{"compound": "ordered Sc0.625In0.375N", "space_group": "Pmmm, No. 47", "method": "PBEsol", "remark": "doubtful", "static permittivity": 55}
{"compound": "SrSnF6", "space_group": "Fm-3m, No. 225", "method": "r²SCAN", "static permittivity": 4}
{"compound": "Rb2Ag2ThO4", "space_group": "C2/m", "method": "r²SCAN+D3(BJ)", "static permittivity": 10}
{"compound": "Na2CaGeCl6", "space_group": "R3, No. 146", "method": "r²SCAN", "static permittivity": 15}
{"compound": "ordered SnSe0.5S1.5", "space_group": "R-3m, No. 166", "system": "-2.4% biaxial strain in the (0001) plane", "method": "PBEsol", "remark": "doubtful", "static permittivity": 15}
{"compound": "Zr2Pt2GaSb", "space_group": "I-42d", "method": "PBEsol", "remark": "doubtful", "static permittivity": 22}
{"compound": "15R-zinc(II) sulfide", "space_group": "R3m, No. 160", "method": "PBEsol", "static permittivity": 9, "experiment": "ZnS (phase not stated): static permittivity = 8.3 (300 K)"}
{"compound": "Li2BaTiO4", "space_group": "I-42m, No. 121", "method": "PBEsol+D3(BJ)", "static permittivity": 11}
{"compound": "HfZr2SiO8", "space_group": "I-42m, No. 121", "system": "at 5 GPa", "method": "PBEsol", "static permittivity": 21}
{"compound": "CaPdF6", "space_group": "Fm-3m, No. 225", "system": "on the lattice of SrPdF6", "method": "PBEsol", "static permittivity": 8}
{"compound": "HfSeH2", "space_group": "R3m, No. 160", "method": "BLYP", "remark": "doubtful", "static permittivity": 45}
{"compound": "Ba2BN2Cl", "space_group": "R-3m, No. 166", "method": "PBEsol", "static permittivity": 9}
{"compound": "strontium peroxide (SrO2)", "space_group": "Cmcm, No. 63", "system": "+2.25% uniaxial strain along [001]", "method": "r²SCAN+D3(BJ)", "static permittivity": 7}
{"compound": "SrLaAsS", "space_group": "R3m, No. 160", "system": "+3.6% shear strain between [11-20] and [0001]", "method": "r²SCAN", "static permittivity": 20}
{"compound": "Mg2SnPbS2Se2", "space_group": "Cm, No. 8", "system": "-2% uniaxial strain along [001]", "method": "PBEsol", "remark": "doubtful", "static permittivity": 52}
{"compound": "CsKRb2Mg4P4", "space_group": "I4mm", "system": "+1% biaxial strain in the (100) plane", "method": "r²SCAN", "static permittivity": 10}
{"compound": "MgMoN2", "space_group": "P63/mmc", "system": "-1% uniaxial strain along [0001]", "method": "AM05", "static permittivity": 15}
{"compound": "Sr2ZrTiO6", "space_group": "C2/m, No. 12", "system": "-1.6% biaxial strain in the (001) plane", "method": "r²SCAN", "static permittivity": 57}
{"compound": "CsVCl6", "space_group": "F-43m, No. 216", "method": "PBEsol", "remark": "doubtful", "static permittivity": 6}
{"compound": "LuTiSbO6", "space_group": "P312, No. 149", "system": "on the lattice of LuHfSbO6", "method": "PBEsol", "remark": "doubtful: two programs disagree under PBEsol", "static permittivity": 32}
{"compound": "CsRbAuP", "space_group": "P21/m, No. 11", "method": "r²SCAN+D3(BJ)-ATM", "remark": "doubtful", "static permittivity": 12}
{"compound": "BeZn3Te4", "space_group": "Pm, No. 6", "method": "PBEsol", "static permittivity": 10}
{"compound": "CsAcTeSe", "space_group": "R3m", "system": "+1% uniaxial strain along [11-20], other dimensions held", "method": "PBEsol", "static permittivity": 12}
{"compound": "ordered Cd0.2Mg0.8O", "space_group": "I-4m2, No. 119", "system": "+4.5% shear strain between [001] and [100]", "method": "PBEsol", "static permittivity": 7}